Calculated properties

[hybrid DFT (HSE06)] Sc₄Au₂AgGa(11-20) [R-3m, no. 166], slab thickness = 9.5 Å: average DOS within approximately ±0.2 eV of the Fermi level = 0.553 states/eV per atom
[DFT-PBEsol] WCu4Al3 [P4/mmm] (remark: without LO-TO splitting): highest phonon wavenumber at q = 0 (without LO–TO splitting) = 296 cm-1
[PET-OMAD-S (machine-learned potential)] Nb2Mo3 [P4/mmm]: volume per atom = 16.1 A^3/atom
[r2SCAN+SOC] Au₇Ag₅ [C2/m, no. 12]: average DOS within approximately ±0.4 eV of the Fermi level = 0.259 states/eV per atom
[hybrid DFT (HSE06)] Ta₃W₂Ru(110) [P4/mmm, no. 123], slab thickness = 4.5 Å (remark: doubtful: it includes the strain energy of another functional's geometry): surface energy per unit area = 3.17 J/m^2
[hybrid DFT (HSE06)] LaIr₂B₂C(100) [I4/mmm, no. 139], slab thickness = 7.7 Å (remark: doubtful: it includes the strain energy of another functional's geometry): surface energy per unit area = 2.08 J/m^2
[SCAN] Zn₂SiO₄ (zinc silicate) [I-42m, no. 121], (101)-oriented surface, slab thickness = 4.0 Å: calculated band gap = 3.22 eV; vs experiment: bulk Zn2SiO4 (willemite, R-3): band gap 5.4 eV
[hybrid DFT (HSE06)] Au₆AgSn₈(10-11) [R-3, no. 148], slab thickness = 13.1 Å (remark: doubtful): average DOS within approximately ±0.2 eV of the Fermi level = 0.314 states/eV per atom